DFT results

compound	symmetry	case	theory	remark	result
Co2HfSi2	I4/mmm	+1.5% biaxial strain in (100), no Poisson relaxation	TM	-	density of states within about 0.2 eV of the Fermi energy 0.461 states/eV per atom; E_strain 8.594 meV per atom; average in-plane normal stress (+ tensile, − compressive) 6.944 GPa
WMnFeAl	F-43m	under biaxial strain of -1% in the (001) plane	DFT (r2SCAN)	-	density of states within about 0.2 eV of the Fermi energy 0.144 states/eV per atom; E_strain 4.138 meV per atom; average in-plane normal stress (+ tensile, − compressive) -5.441 GPa
Zr2NbC2	C2/c	-	hybrid DFT (HSE06)	-	density of states within about 0.2 eV of the Fermi energy 0.316 states/eV per atom
Sc2MoB6	P6/mmm	-	r²SCAN+rVV10	-	density of states within about 0.2 eV of the Fermi energy 0.146 states/eV per atom
hexagonal VSi2	-	-	DFT (PBEsol)	-	density of states within about 0.2 eV of the Fermi energy 0.587 states/eV per atom
Ni2Si	Fm-3m	-	hybrid DFT (HSE06)	-	density of states within about 0.2 eV of the Fermi energy 0.535 states/eV per atom; ⟨v_F⟩ 5.070 10⁵ m/s
IrSnSe4	C2/m	+0.8% biaxial strain in the (100) plane	vdW-DF3-opt2	-	density of states within about 0.2 eV of the Fermi energy 0.665 states/eV per atom
La2Ni2GeSi	P-6m2	-	r²SCAN+SOC	-	density of states within about 0.2 eV of the Fermi energy 0.960 states/eV per atom
LaZrPd2	P4/mmm	-	hybrid DFT (HSE06)	-	density of states within about 0.2 eV of the Fermi energy 0.681 states/eV per atom
osbornite (TiN)	-	under biaxial strain of +2.4% in the (111) plane	WC	-	density of states within about 0.2 eV of the Fermi energy 0.437 states/eV per atom; ⟨v_F⟩ 6.760 10⁵ m/s
TaRh	P4/mmm	-	DFT (r2SCAN)	-	density of states within about 0.2 eV of the Fermi energy 0.732 states/eV per atom; ⟨v_F⟩ 6.340 10⁵ m/s; Hill-averaged shear modulus G_H 87.33 GPa; Hill-averaged Young's modulus 235.3 GPa; elastic stiffness constant C11 406.2 GPa; elastic stiffness constant C12 159.7 GPa
Ta3Ni2	I4/mmm	-	HISS	-	density of states within about 0.2 eV of the Fermi energy 0.413 states/eV per atom
MnSe2	P63/mmc	-	hybrid DFT (HSE06)	not the ground state; doubtful	density of states within about 0.2 eV of the Fermi energy 0.253 states/eV per atom
W4Ru	I4/mmm	with the lattice vectors of W4Ag	DFT (PBEsol)	-	density of states within about 0.2 eV of the Fermi energy 1.143 states/eV per atom; directionally averaged bare plasma frequency 5.885 eV; basal-plane Drude plasma energy ħω_p 5.866 eV; bare c-axis plasma frequency ω_p,c 5.923 eV; orientation-averaged ρλ product 6.809 10⁻¹⁶ Ω m²; (ρλ)_ab 6.804 10⁻¹⁶ Ω m²
NaMgLaAg	F-43m	-	OFR2	-	density of states within about 0.2 eV of the Fermi energy 0.915 states/eV per atom; ⟨v_F⟩ 3.295 10⁵ m/s
Ni2AgZn	P4/mmm	-	vdW-DF3-opt2	-	density of states within about 0.2 eV of the Fermi energy 0.442 states/eV per atom; ⟨v_F⟩ 4.818 10⁵ m/s